formula	space group	system	functional	remark	adsorption energy per F atom (against ½ F2, negative if bound, without zero-point energy) [eV]
TiN (titanium mononitride)	Fm-3m	freestanding 1.06-nm-thick (100)-oriented thin film, 5 atomic layers thick, top surface covered by an ordered fluorine overlayer at 5.6 atoms nm⁻²	PBEsol on rescaled r2SCAN geometries	not checked against measurements	-3.98